Q: What does TASK on r2SCAN geometries give for Bi-doped 3C-SiC (F-43m) with 3.7% of the C sites substituted (1.8×10²¹ cm⁻³) (periodic array of neutral dopants, at the undoped r2SCAN lattice, no spin-orbit coupling) (remark: not checked against measurements; the valence band edge is ill-defined)?
A: The computed mean energy of the Bi p level in the gap (above the valence band edge) is 0.62 eV, the computed bottom of the Bi p level in the gap (above the valence band edge) is 0.13 eV, the computed top of the Bi p level in the gap (above the valence band edge) is 1.06 eV, the occupation of the in-gap Bi p state is 100 % and the share on Bi of the Bi p level in the gap is 31 %.